Calculated properties

Formula  Case  Method  Remark  Result
isolated neutral C–Tc diatomic system  lowest-lying state found, classical elastic scattering, repulsive part of the interaction, vs. relative kinetic energy  scalar-relativistic PBE0  not checked against measurements  momentum-transfer cross section (at 100 eV) 2.34 Å²; momentum-transfer cross section (at 300 eV) 1.43 Å²; momentum-transfer cross section (at 1000 eV) 0.680 Å²; momentum-transfer cross section (at 3000 eV) 0.299 Å²
H-passivated Si(100)-2×1 with each dimer atom bonded to one H  reaction Si-H* + Ru(PhEt)(Et-chd) → Si-Ru(PhEt)(Et-chd·H)* (Ru(PhEt)(Et-chd) = (1-ethyl-1,4-cyclohexadiene)(ethylbenzene)ruthenium), 1.18 nm² slab cell, gas phase at 10 Pa  transition-state theory on HSE06-D3(BJ)//r²SCAN+rVV10  r2SCAN+rVV10 missed its lab check on sticking probabilities; a lower path may exist; crowded by its periodic images; with estimated vibrations  log10 of the rate constant of the reaction from the adsorbed state in s⁻¹ (250 °C) -2.2
gallium arsenide  substitutional N on the As site next to a Ga monovacancy, charge -1, spin 1, about Cs symmetry, nucleus: Ga with 4 As at 2.46 to 2.49 Å, 4.5 Å from the atom with the most spin, mean of 2 alike  DD-PBE0 on HSE06 geometries  the isotropic part lacks core polarization  isotropic ⁶⁹Ga hyperfine coupling a 14.1 MHz; axial ⁶⁹Ga hyperfine coupling b (A∥ = a + 2b) 4.87 MHz
yttrium interstitial in amorphous W2N  atom relaxed after insertion at the largest voids, unweighted mean over sites  DFT-r2SCAN  a learned potential made the glass  Bader charge of Y (at rest) 1.84 e; Bader volume of Y (at rest) 12.8 Å³; magnetic moment of Y (at rest) 0.0 μB; distance from Y to its nearest atom (at rest) 2.26 Å
initially bare surface of amorphous InGaZnO4 with sulfur replacing 0.9 oxygen atoms per square nanometer  simulation cell with a 1.16 nm² cross-section parallel to the surface  HSE06//r²SCAN+rVV10  one patch of a glass that a learned potential made  highest occupied level of the slab's upper half (relative to vacuum) -8.07 eV; lowest unoccupied level of the slab's upper half (relative to vacuum) -5.07 eV
a 5-atom Co cluster on TiN(111), with a full layer of O in the places of the next N  lowest form found, unreacted with the surface  r²SCAN+rVV10  this method missed its lab check; an idealized termination; the reference is hcp Co, though this method puts fcc lower  energy per atom relative to the bulk metal 1.84 eV
a-Al2O3/a-InGaZnO4 stack  Zn atom (bonded to 4 O at 1.90 to 2.12 Å; 3.5 Å into the amorphous InGaZnO4 from the interface) in a stack  DFT-HSE06  one small model of the interface  intrinsic-atomic-orbital (IAO) charge of Zn (ground state) 1.49 e
the aqueous cleavage of the In-O bond of [In(OH)3-OSi(OH)3]⁻ (a cluster model of a silicate of In) by HF  3 further explicit waters, etchant at 1 mol/L, a path on which the metal first binds the new group  ωB97M-V/SMD//B3LYP-D4  this method missed its lab check; includes the metal's uptake of water; the metal may hold too few waters; forms with a further bridge, which can be much lower, were left out  Gibbs energy of the reactant complex relative to the separated reactants (25 °C) -28.7 kJ/mol; Gibbs energy of the first transition state relative to the separated reactants (In-F forms, 25 °C) -1.2 kJ/mol; Gibbs energy of the first intermediate relative to the separated reactants (with the bond whole and a new group other than water on the metal, 25 °C) -38.4 kJ/mol; Gibbs energy of the second transition state relative to the separated reactants (2 H transfers, 25 °C) 1.6 kJ/mol; Gibbs energy of the second intermediate relative to the separated reactants (with the bond whole and a new group other than water on the metal, 25 °C) -17.4 kJ/mol; Gibbs energy of the third transition state relative to the separated reactants (In-O breaks, 25 °C) -4.5 kJ/mol
(11-20)-oriented α-AlF3  ligand transfer F* + TiCl4 → Cl* + TiFCl3, which hands Cl to a top Al atom (originally bonded to 5 F), simulation cell with a 1.39 nm² cross-section parallel to the surface  RPBE//r²SCAN+rVV10  not checked against measurements; a ligand has nearly transferred in the adsorbed state  adsorption energy before reaction (negative if bound) -0.24 eV
SiC adsorbate on the Al/Co-terminated CoAl(110) facet  -  rev-vdW-DF2  -  shortest bond from adsorbate C to surface Co 1.80 Å; shortest bond from adsorbate C to surface Al 2.13 Å; shortest bond from adsorbate Si to surface Co 2.44 Å; shortest bond from adsorbate Si to surface Al 2.71 Å; C-Si bond length within the adsorbate 1.83 Å
reaction Mo(NH2)(Cp)* → Mo(NH2)* + (Cp)* on Mo/N-terminated β-Mo2N(001)  -  r²SCAN+rVV10//rev-vdW-DF2  the same calculation in rev-vdW-DF2 missed its lab check; DFT didn't follow the whole path  activation barrier from the adsorbed reactant 1.57 eV
Sc/Nb-codoped Hf0.5Zr0.5O2 in the antipolar Pbca phase, 12.5 cation% Sc and 12.5 cation% Nb  no applied stress, one SQS realization with cell contents Hf12Zr12Sc4Nb4O64  HSE06 on r²SCAN+rVV10 geometries  not checked against measurements  energy relative to the polar Pca21 phase -8.1 meV per formula unit
gaseous GaCl  name: gallium monochloride  r²SCAN-D4//ωB97X-D3(BJ)  not checked against measurements  adiabatic ionization energy 9.83 eV; adiabatic electron affinity 0.32 eV; anion vertical detachment energy 0.44 eV
tetragonal (P4mm) PbZr0.5Ti0.5O3(001) sandwiched between short-circuited Al(001) electrodes  17 cation planes thick, ending in PbO, ordered alloy, fcc Al strained to fit the film, abrupt single-domain model, planes counted from the interface that the polarization points away from  r²SCAN+rVV10  not checked against measurements; an electrode reconstructed  density of states at the Fermi level in cation plane 1 0.016 per eV per cation; density of states at the Fermi level in cation plane 2 0.0034 per eV per cation; density of states at the Fermi level in cation plane 3 0.00062 per eV per cation; density of states at the Fermi level in cation plane 4 0.00021 per eV per cation; density of states at the Fermi level in cation plane 5 1.3e-05 per eV per cation; density of states at the Fermi level in cation plane 6 6.9e-06 per eV per cation
tetragonal (P42/nmc) Hf0.5Zr0.5O2 with Be on 3.12% of the cation sites and compensating vacancies on 1.56% of the O sites  clamped to the polar phase's (001) plane at -2% biaxial strain, in its own lowest orientation, one quasi-random Zr16Hf15BeO63 cell  DFT-r2SCAN  not checked against measurements; the tetragonal cell is distorted, and is tetragonal only on average  mean optical permittivity 4.84
clean Mo(110) surface  reaction SiH2(NEt2)2 → SiH(NEt2)2* + H* (SiH2(NEt2)2 = bis(diethylamino)silane), 1.12 nm² slab cell, gas phase at 10 Pa  transition-state theory on r²SCAN+rVV10  this method missed its lab check on sticking probabilities; an upper limit; crowded by its periodic images; no saddle was found  log10 of the net rate per site in s⁻¹, ignoring competing reactions (150 °C) 4.3; log10 of the net rate per site in s⁻¹, ignoring competing reactions (250 °C) 4.2; log10 of the net rate per site in s⁻¹, ignoring competing reactions (350 °C) 4.2; log10 of the net rate per site in s⁻¹, ignoring competing reactions (450 °C) 4.2
gaseous CdBr  -  ωB97M-V//PBE0-D3(BJ)  -  ground-state spin multiplicity 2
free-standing (011) slab of polar orthorhombic (Pca21) Hf0.5Zr0.5O2 with 5 cation layers  adsorbate-free, polar along c, Hf and Zr ordered in alternate layers  r²SCAN+rVV10  not checked against measurements; it may have no barrier to the lower form; only metastable  spacing between cation layers 1 and 2 (counted from the polarization's positive face) 1.382 Å; spacing between cation layers 2 and 3 (counted from the polarization's positive face) 1.974 Å; spacing between cation layers 3 and 4 (counted from the polarization's positive face) 1.860 Å; spacing between cation layers 4 and 5 (counted from the polarization's positive face) 1.560 Å
nitrided SiO2 on Si0.75Ge0.25(110) strained to Si  O atom (bonded to 2 Si at 1.59 to 1.60 Å with an angle of 147°; 5.8 Å into the amorphous SiO2 from the interface) in a stack  HSE06 ΔSCF  atoms' shifts narrowly missed their lab check; one small model of the interface  core-level O 1s binding-energy shift (relative to the mean line inside the amorphous SiO2) -0.08 eV
the aqueous cleavage of the Si-N bond of Si(NH2)3-N(CH3)SiH3 (a cluster model of SiCN) by water (helped by H3PO4)  3 further explicit waters, etchant at 1 mol/L, associative path  PBE0-D3(BJ)/SMD//B3LYP-D4  this method missed its lab check  Gibbs energy of the fourth transition state relative to the separated reactants (Si-O forms, 25 °C) -18.4 kJ/mol; Gibbs energy of the fourth intermediate relative to the separated reactants (adduct, 25 °C) -50.3 kJ/mol; Gibbs energy of the fifth intermediate relative to the separated reactants (adduct, 25 °C) -100.5 kJ/mol; Gibbs energy of the sixth transition state relative to the separated reactants (Si-O breaks, 25 °C) -28.4 kJ/mol; Gibbs energy of the sixth intermediate relative to the separated reactants (adduct, 25 °C) -50.3 kJ/mol; Gibbs energy of the seventh intermediate relative to the separated reactants (adduct, 25 °C) -65.2 kJ/mol
parallel-stacked bilayer MoS2 along the AbA BcB → AbA CaC sliding path  out-of-plane pressure of 0.5 GPa, stacking labeled bottom to top, anions in uppercase  r²SCAN+rVV10  not checked against measurements  2D elastic constant C11 of one layer 144.5 N/m; 2D elastic constant C12 of one layer 36.0 N/m
gas-phase dissociation InBr3(py)⁺ → InBr3 + pyridine⁺  py: pyridine  ωB97M-V//ωB97X-D3(BJ)  not checked against measurements  dissociation energy at 0 K 1.42 eV
clean GaN(10-10)  reaction NH3(g) → NH2* + H* (dissociative adsorption; NH2 goes to the Ga atom and H to the N atom) at two bonded surface atoms (bare Ga and bare N), 1.32 nm² cell  r²SCAN+rVV10  not checked against measurements  adsorption energy before reaction (negative if bound) -1.67 eV
amorphous Ga-Zn oxide (Ga:Zn = 1:2)  O vacancy (charge +1; the missing O was bonded to 1 Ga and 2 Zn; nearest metals Zn at 1.4 Å, Ga at 1.8 Å, Zn at 3.0 Å, Zn at 3.3 Å and Ga at 3.4 Å)  LAK on r²SCAN geometries  not checked against measurements; a learned potential made the glass; this form is never the stable one in HSE06  standard deviation of the whole ESR pattern from In, Ga and H hyperfine splittings 80.2 mT; standard deviation of the whole ESR pattern from In, Ga and H hyperfine splittings (without the nucleus that adds most) 0.9 mT; participation ratio of the spin (as a share of a cell of about 160 atoms) 0.041